Simulation summary

With r²SCAN+rVV10, we obtain for CuHgCl3 (C2221, No. 20) a mass density of 5.05 g/cm^3 and an E_coh per atom of 2.46 eV atom⁻¹.
Calculations on Hf3Ru2Au4 (I4/mmm, No. 139) with r2SCAN yield a mass density of 16.07 g/cm^3, an E_hull (compound itself excluded from the hull) of 108 meV atom⁻¹, an E_coh per atom of 5.57 eV atom⁻¹ and a density of states at the Fermi level of 0.41 per eV per atom.
Calculations on sulvanite Cu3NbTe4 (P-43m) with r²SCAN+D4 yield a mass density of 6.35 g/cm^3 and an E_hull (compound itself excluded from the hull) of -84 meV atom⁻¹.
In the lab, NbOCl3 (P42/mnm) shows a density of 3.05 g/cm³. Calculations on NbOCl3 (Cc) with r²SCAN+rVV10 yield a mass density of 3.09 g/cm^3, an E_hull (compound itself excluded from the hull) of 128 meV atom⁻¹ and an E_coh per atom of 4.56 eV atom⁻¹.
With r2SCAN, we obtain for PtIn (Pnma) a mass density of 13.82 g/cm^3, an E_coh per atom of 4.59 eV atom⁻¹ and a density of states at the Fermi level of 0.412 per eV per atom.
Calculations on Li5O2(OH) (P21/m) with r2SCAN yield a mass density of 1.90 g/cm^3, an E_hull (compound itself excluded from the hull) of 25 meV atom⁻¹ and an E_coh per atom of 3.93 eV atom⁻¹.
With r2SCAN, we obtain for Mg4B6O13 (I-43m, No. 217) a mass density of 2.94 g/cm^3, an E_hull (compound itself excluded from the hull) of 12 meV atom⁻¹ and an E_coh per atom of 6.29 eV atom⁻¹.
Calculations on CsBa2Au3 (Cmcm, No. 63) with PBE yield a mass density of 7.47 g/cm^3, an E_coh per atom of 2.87 eV atom⁻¹ and a density of states at the Fermi level of 0.58 per eV per atom.
Calculations on Ba2BiScO6 (Fm-3m, No. 225) with r²SCAN+rVV10 yield a mass density of 7.11 g/cm^3, an E_hull (compound itself excluded from the hull) of -115 meV atom⁻¹ and an E_coh per atom of 5.59 eV atom⁻¹.
Calculations on rock-salt YSe (Fm-3m) with r²SCAN+rVV10 yield a mass density of 5.90 g/cm^3, an E_hull (compound itself excluded from the hull) of -37 meV atom⁻¹, an E_coh per atom of 5.56 eV atom⁻¹ and a density of states at the Fermi level of 0.49 per eV per atom.
With r2SCAN, we obtain for NaHf4Ru3Au2 (P4/mmm, No. 123) a mass density of 13.05 g/cm^3, an E_hull (compound itself excluded from the hull) of 53 meV atom⁻¹, an E_coh per atom of 5.89 eV atom⁻¹ and a density of states at the Fermi level of 0.36 per eV per atom.
With r2SCAN, we obtain for AgCdSb2O7 (Imma, No. 74) a mass density of 7.05 g/cm^3, an E_hull (compound itself excluded from the hull) of 25 meV atom⁻¹ and an E_coh per atom of 3.90 eV atom⁻¹.
With r2SCAN, we obtain for IrSi2 (Fm-3m, No. 225) a mass density of 9.03 g/cm^3, an E_coh per atom of 6.01 eV atom⁻¹ and a density of states at the Fermi level of 0.308 per eV per atom.
Calculations on LiAgI2 (I41/amd) with r²SCAN+rVV10 yield a mass density of 5.55 g/cm^3, an E_hull (compound itself excluded from the hull) of 18 meV atom⁻¹ and an E_coh per atom of 2.71 eV atom⁻¹.
Calculations on B4O5Cl2 (C2, No. 5) with r²SCAN+rVV10 yield a mass density of 1.72 g/cm^3, an E_hull (compound itself excluded from the hull) of 54 meV atom⁻¹ and an E_coh per atom of 6.01 eV atom⁻¹.
With r2SCAN, we obtain for Ba2YNbO5(O2) (Cm, No. 8) a mass density of 5.86 g/cm^3 and an E_coh per atom of 6.12 eV atom⁻¹.
Calculations on CdSb2O6 (P-31m) with r2SCAN yield a mass density of 6.49 g/cm^3, an E_hull (compound itself excluded from the hull) of -47 meV atom⁻¹ and an E_coh per atom of 4.12 eV atom⁻¹.
With r2SCAN, we obtain for CoRh3P2 (P-4m2, No. 115) a mass density of 8.95 g/cm^3, an E_hull (compound itself excluded from the hull) of 44 meV atom⁻¹, an E_coh per atom of 5.34 eV atom⁻¹ and a density of states at the Fermi level of 0.35 per eV per atom.
Calculations on SrAuSn3 (I4mm, No. 107) with PBE yield a mass density of 7.42 g/cm^3, an E_hull (compound itself excluded from the hull) of 24 meV atom⁻¹, an E_coh per atom of 3.26 eV atom⁻¹ and a density of states at the Fermi level of 0.33 per eV per atom.
Measurements on LiBaH3 (Pm-3m) find a density of 3.756 g/cm³ (perovskite, X-ray powder diffraction). Calculations on lithium barium hydride (Pm-3m, No. 221) with r2SCAN yield a mass density of 3.83 g/cm^3, an E_hull (compound itself excluded from the hull) of -58 meV atom⁻¹ and an E_coh per atom of 2.75 eV atom⁻¹.
Calculations on ordered LaGa0.5Al0.5O3 (R-3, No. 148) with r2SCAN yield a mass density of 6.89 g/cm^3, an E_hull (compound itself excluded from the hull) of 4 meV atom⁻¹ and an E_coh per atom of 6.42 eV atom⁻¹.
With r2SCAN, we obtain for LaMgAlS4 (Ama2, No. 40) a mass density of 3.30 g/cm^3, an E_hull (compound itself excluded from the hull) of 20 meV atom⁻¹ and an E_coh per atom of 4.85 eV atom⁻¹.
Calculations on ordered K0.5Li0.5YO2 (R3m, No. 160) with r2SCAN yield a mass density of 4.07 g/cm^3 and an E_coh per atom of 5.80 eV atom⁻¹.
Calculations on calcium chloride iodide (P4/nmm, No. 129) with r2SCAN yield a mass density of 3.89 g/cm^3, an E_hull (compound itself excluded from the hull) of 80 meV atom⁻¹ and an E_coh per atom of 3.77 eV atom⁻¹.